{"compound": "NbCoSi", "space_group": "Pnma, #62", "system": "free holes", "method": "r2SCAN+SOC", "remark": "The undoped crystal's own electrons and holes change the coefficient by 10 μV/K or more up to 10²¹ per cm³ at 300 K, up to 10²¹ at 600 K and up to 10²¹ at 900 K, and the second set's often at heavier doping and lower temperature too. Those values, of which some even have their sign reversed, hang on the overlap, and on giving electrons and holes the same relaxation time", "Seebeck coefficient (1e+18 cm⁻³ doping, 600 K) [μV K⁻¹]": 3, "Seebeck coefficient (1e+19 cm⁻³ doping, 600 K) [μV K⁻¹]": 3, "Seebeck coefficient (1e+20 cm⁻³ doping, 600 K) [μV K⁻¹]": 3, "Seebeck coefficient (1e+21 cm⁻³ doping, 600 K) [μV K⁻¹]": 9}
{"compound": "Gd3SbO3", "space_group": "C2/m", "method": "r2SCAN and PBEsol", "frequency ω of the strongest infrared-active mode [1/cm]": 336, "intensity of the strongest infrared line [km/mol]": 1946, "IR intensity summed over all modes [km/mol]": 7442, "largest ωLO among the polar modes [1/cm]": 542}
{"compound": "RbNaS", "space_group": "P4/nmm, #129", "system": "free holes", "method": "HSE06+SOC", "Seebeck coefficient (1e+18 cm⁻³ doping, 600 K) [μV K⁻¹]": 750, "Seebeck coefficient (1e+19 cm⁻³ doping, 600 K) [μV K⁻¹]": 552, "Seebeck coefficient (1e+20 cm⁻³ doping, 600 K) [μV K⁻¹]": 357, "Seebeck coefficient (1e+21 cm⁻³ doping, 600 K) [μV K⁻¹]": 188}
{"compound": "ordered BaSe0.8S0.2", "space_group": "Immm, #71", "method": "r2SCAN+rVV10", "closest Ba–S contact distance [angstrom]": 3.22, "closest Ba–Se contact distance [angstrom]": 3.28}
{"compound": "layered lithium cobalt dioxide", "method": "r2SCAN+U", "electronic contribution to the dielectric constant": 5.29, "phonon contribution to the static permittivity": 6.96, "refr. index": 2.30, "refractive index anisotropy (Δn)": 0.553, "electronic zero-frequency reflectivity R(0)": 0.155, "electronic contribution to the polarizability [Å³ per formula unit]": 4.47}
{"compound": "AgNiIrF6", "space_group": "P-31c, #163", "method": "r2SCAN+U", "vibrational free energy at 50 K [meV per atom]": 49, "vibrational free energy at 100 K [meV per atom]": 46, "vibrational free energy at 200 K [meV per atom]": 31, "vibrational free energy at 298 K [meV per atom]": 8, "vibrational free energy at 600 K [meV per atom]": -103, "vibrational free energy at 1000 K [meV per atom]": -307}
{"compound": "Pd2CrO6", "space_group": "P-1, #2", "method": "r2SCAN+rVV10", "remark": "without LO-TO splitting", "highest-frequency Γ mode without LO–TO splitting [1/cm]": 603}
{"compound": "Ca2ZnSbN", "space_group": "P4/mmm, #123", "system": "n-type conduction", "method": "HSE06+SOC", "Seebeck coefficient (1e+18 cm⁻³ doping, 900 K) [μV K⁻¹]": 24, "Seebeck coefficient (1e+19 cm⁻³ doping, 900 K) [μV K⁻¹]": 23, "Seebeck coefficient (1e+20 cm⁻³ doping, 900 K) [μV K⁻¹]": 13, "Seebeck coefficient (1e+21 cm⁻³ doping, 900 K) [μV K⁻¹]": -49}